DFT-r2SCAN run on W15Te6Se10S14 (space group #174) finished: calculated Kane energy of the transition across the least direct gap = 0.00 eV
DFT-r2SCAN run on zinc beryllium oxide (ZnBe31O32) (space group #156), (0001) facet (remark: may be polar) finished: surface energy = 1.88 J/m2
DFT-r2SCAN run on Na2SnBrCl3 (space group Imm2) finished: formation energy = -1.58 eV/atom
DFT-r2SCAN run on Pb7Mn2Si6O21 (space group #2) finished: density = 6.46 g/cm³, energy above competing phases = 18 meV/atom, cohesive energy = 5.42 eV/atom
r2SCAN+U run on copper palladium oxide (CuPd3O4) (space group #53) finished: Debye mean of the sound speeds = 2.49 km/s, highest sound speed in any direction = 6.95 km/s, lowest sound speed in any direction = 1.49 km/s, acoustic impedance of a polycrystal = 42.2 MRayl, least lattice thermal conductivity at 300 K by Cahill's model = 0.93 W/(m K)
r2SCAN+rVV10 run on Pb4MgSeS4 (space group #156) finished: magnetic moment = 0.00 μB/atom
DFT-HSE06 run on Cu6Cd3Sb4S12 (space group #146) finished: formation energy = -0.42 eV/atom
DFT-r2SCAN run on intermetallic Mg3Au4Zn (space group #123) finished: spin polarisation of the current, negative for the minority spin = 0.00 %, lowest plasma frequency of any direction = 7.18 eV, highest plasma frequency of any direction = 8.29 eV, resistivity times mean free path = 10.3 10⁻¹⁶ Ω m², resistivity times mean free path, along the best axis = 9.5 10⁻¹⁶ Ω m², resistivity times mean free path, along the worst axis = 12.5 10⁻¹⁶ Ω m²
DFT-r2SCAN run on Al5SiP4 (space group #160) finished: shear modulus = 36 GPa, Young's modulus = 96 GPa
r2SCAN+rVV10 run on AlSi4C4N (space group #160), temperature: 300, grain: 20 finished: lattice thermal conductivity along c at 300 K by the Boltzmann equation in r2SCAN = 204.17 W/(m K)
DFT-r2SCAN run on NiVTeBr2 (space group #164), wavelength: 555, thickness: 200 finished: yellowness b* = 6, chroma C* = 12, share of sunlight that a flat surface absorbs = 71 %, transmittance of daylight through a film 200 nm thick = 4 %
DFT-r2SCAN run on CdSiO3 (space group C2/c) finished: shear modulus = 38 GPa, Young's modulus = 100 GPa
r2SCAN+rVV10 run on quartz-type boron phosphate (space group #152) finished: formation energy = -2.50 eV/atom
DFT (LDA) run on LaOTe (space group #129) finished: magnetic moment = 0.00 μB/atom
DFT-r2SCAN run on HfGeO4 (space group Cmmm) finished: density = 7.96 g/cm³, energy above competing phases = 119 meV/atom, cohesive energy = 6.31 eV/atom
r2SCAN, for the best-conducting or the mean polarisation run on strontium iron niobium oxide (Sr3Fe2Nb4O11) (space group #123), wavelength: 633, thickness: 10 (remark: above a zero of ε1 at 1.47 eV that is too damped to count) finished: energy of the lowest plasmon for the best-conducting or the mean polarisation = 13.09 eV